First-principles data

Calculations on gaseous Ni(CO)2(PMe3) (name: dicarbonyl(trimethylphosphine)nickel) with binary-encounter-Bethe (BEB) theory on Hartree-Fock orbitals with an ωB97M-V threshold (remark: not checked against measurements; its ionization threshold is unsure) yield a total cross section for ionization by electron impact at 10 eV of 0.455 Å², a total cross section for ionization by electron impact at 12 eV of 0.919 Å² and a total cross section for ionization by electron impact at 15 eV of 1.98 Å². With r2SCAN+rVV10//rev-vdW-DF2, we obtain for bond cleavage in CH<sub>3</sub>CH<sub>2</sub>I* yielding CH<sub>2</sub>CH<sub>2</sub>I* and H* on the (111) facet of Rh after preadsorption of 1.9 C5H4Et per nm² (cell cross-section 1.57 nm^2) (remark: the same calculation in rev-vdW-DF2 missed its lab check on clean surfaces' barriers; the barrier may be too high, as the path starts above the reactants' lowest state; only an estimate, as no saddle converged; the slab's lower magnetic state isn't used; a reactant or product has no intact minimum; the clean surface's cell may differ in width; further bonds break past the saddle) a transition-state destabilization relative to the clean surface, both energies referenced to the gas (positive = less stable) of 0.99 eV. Calculations on the reaction Ir(EtCp)(chd)* → Ir(EtCp)* + chd* on Ir(111) precovered with 5.6 NH per nm² (1.61 nm² cell, chd: 1,3-cyclohexadiene) with harmonic transition-state theory on optB88-vdW//rev-vdW-DF2 (remark: the same calculation in rev-vdW-DF2 missed its lab check on clean surfaces' barriers; the surface itself rearranges; counts from the reactant's rearranged layer; the top may be too high, as its layer is in a higher form than the reactant's; the search may have missed a lower arrangement of the layer; DFT didn't follow the whole path; may be too fast, as any rise to the separated fragments isn't counted) yield a log10 of the unblocked reaction probability per gas-surface encounter at 300 °C (no blocking by the layer) of -13.3. With HSE06 on r2SCAN geometries, we obtain for an O atom (bonded to 3 In and 1 Ga; 2.71 Å from the defect) at an O vacancy with one H 3.5 Å away (charge -1; as H on metal; the missing O was bonded to 3 In and 1 Ga; the metals nearest to the vacant site are In at 1.6 Å, In at 1.8 Å, In at 2.2 Å, Zn at 3.5 Å and Ga at 3.6 Å) in amorphous InGaZnO4 (remark: such values missed their lab check; a learned potential made the glass; metals trap two of the electrons, and in HSE06 such forms are almost never as stable as charge +1) a C_Q(¹⁷O) of 5.23 MHz. With rev-vdW-DF2//r2SCAN+rVV10, we obtain for the reaction Si(SiH3)4(g) + H* → Si(SiH3)3* + SiH4(g) (exchange with a surface group; the two bonds swap partners) at a surface Ge atom on H-terminated Ge(110) (periodic surface cell, 1.36 nm²) (remark: not checked against measurements) an energy of adsorption before reaction, with negative values for bound states of -0.37 eV and an overall reaction energy, from separated reactants to separated products of -0.45 eV. Calculations on the complex formed between IrCl(CO)<sub>3</sub> and SiH<sub>3</sub> prior to the gas-phase abstraction yielding Ir(CO)<sub>3</sub> and SiH<sub>3</sub>Cl (S = 1/2) with ωB97X-D3(BJ) yield a scissile Ir–Cl bond distance of 2.34 Å, a Mayer bond order of the reaction's scissile Ir–Cl bond of 0.74, a silicon–chlorine distance for the bond that the reaction forms of 3.30 Å and a Mayer bond order of the Si–Cl bond formed in the reaction of 0.06. Calculations on an ordered monolayer of the thiol C7H8S (R-SH → RS* + H*, R = benzyl, H* on a surface anion) on bare monoclinic WO3(001) (1.84 molecules per nm², 1 per cell) with rev-vdW-DF2 (remark: protons moved, so the layer isn't quite the equation's product) yield a mean number of adsorbate–substrate bonds of 1 per molecule and a molecule–substrate bond length d(S–W) of 2.88 Å. Calculations on CH4 adsorbed on GaN(0001), with three F for every four top Ga atoms (coverage 0.95 per nm², intact) with r2SCAN+rVV10 (remark: the slab has an unscreened polarization field; a bond of the surface opens) yield a shortest adsorbate–surface C–Ga distance of 2.41 Å and a largest change in C–H bond distance upon adsorption of 0.019 Å.